First-principles data

With DFT (r2SCAN), we obtain for Ca₂AuZnN in P2₁/m an elastic constant (C11) of 93.4 GPa, an elastic constant (C12) of 51.9 GPa, an elastic constant (C13) of 47.0 GPa, an elastic constant (C22) of 95.9 GPa, an elastic constant (C23) of 43.1 GPa and an elastic constant (C33) of 88.3 GPa.
With r²SCAN+U, we obtain for barbosalite (Fe₃(PO₄)₂(OH)₂) an electrons per atom (filled shells, Fe 3d) of 5.8, a band centre from the valence band top (filled shells, Fe 3d) of -5.80 eV, an electrons per atom (filled shells, H 1s) of 0.3, a band centre from the valence band top (filled shells, H 1s) of -7.32 eV, an electrons per atom (filled shells, P 3p) of 1.0 and a band centre from the valence band top (filled shells, P 3p) of -6.54 eV.
Calculations on PbGaO(BO3) in Pnma with r²SCAN shifted to the HSE06 gap yield a refractive index at 589 nm (along a) of 1.97, a refractive index at 589 nm (along b) of 2.10 and a refractive index at 589 nm (along c) of 2.05.
Calculations on CsBa₂US₅ in Immm with hybrid DFT (HSE06) yield a calculated least direct gap of 2.24 eV.